We ran PBEsol ΔSCF on r2SCAN geometries on a vacancy of Be next to a vacancy of O in wurtzite BeO (P63mc) (charge 0, atom: Be with 3 O at 1.54 to 1.56 Å, 2.0 Å from the defect) (remark: such values missed their lab check, which had only other elements) and found that its core-level Be 1s binding-energy shift (relative to the perfect crystal) is 0.90 eV.